First-principles data

formula; symmetry; system; method; calculated band gap [eV]
intermetallic TiAu4; I4/m, tetragonal; -2% (001) biaxial strain; HSE; 0.00